[r2SCAN] Sc2MgAu4Sn [R-3m, #166]: reflectivity at 450 nm = 52 %, reflectivity at 550 nm = 56 %, reflectivity at 633 nm = 62 %, reflectivity at 650 nm = 63 %
[r2SCAN] ZrPd5Sn [P4/mmm, #123]: reflectivity at 450 nm = 59 %, reflectivity at 550 nm = 65 %, reflectivity at 633 nm = 64 %, reflectivity at 650 nm = 63 %
[r2SCAN] Ag2Au3Sn2 [P-1]: reflectivity at 450 nm = 65 %, reflectivity at 550 nm = 66 %, reflectivity at 633 nm = 66 %, reflectivity at 650 nm = 66 %
[r2SCAN] La5Ni2Al3 [Cmcm, #63]: reflectivity at 450 nm = 55 %, reflectivity at 550 nm = 60 %, reflectivity at 633 nm = 57 %, reflectivity at 650 nm = 57 %
[r2SCAN] YRhSi [P21/c]: reflectivity at 450 nm = 48 %, reflectivity at 550 nm = 47 %, reflectivity at 633 nm = 49 %, reflectivity at 650 nm = 49 %
[r2SCAN] Y3Zn2Al4 [C2/m]: reflectivity at 450 nm = 49 %, reflectivity at 550 nm = 42 %, reflectivity at 633 nm = 45 %, reflectivity at 650 nm = 47 %
[r2SCAN] La5RuGa2 [Pbam, #55]: reflectivity at 450 nm = 54 %, reflectivity at 550 nm = 56 %, reflectivity at 633 nm = 57 %, reflectivity at 650 nm = 57 %
[r2SCAN] Au5Ga2Sn2 [C2/m, #12]: reflectivity at 450 nm = 67 %, reflectivity at 550 nm = 69 %, reflectivity at 633 nm = 73 %, reflectivity at 650 nm = 74 %
[r2SCAN] LaCrMnC2 [I-4m2, #119]: reflectivity at 450 nm = 41 %, reflectivity at 550 nm = 49 %, reflectivity at 633 nm = 51 %, reflectivity at 650 nm = 52 %
[r2SCAN] V4MoMn [P4/mmm, #123]: reflectivity at 450 nm = 54 %, reflectivity at 550 nm = 60 %, reflectivity at 633 nm = 61 %, reflectivity at 650 nm = 60 %
[r2SCAN] LiYPd2P2 [P-3m1, #164]: reflectivity at 450 nm = 27 %, reflectivity at 550 nm = 25 %, reflectivity at 633 nm = 40 %, reflectivity at 650 nm = 45 %
[r2SCAN] Ag8Au2Sn [C2/m]: reflectivity at 450 nm = 66 %, reflectivity at 550 nm = 79 %, reflectivity at 633 nm = 83 %, reflectivity at 650 nm = 84 %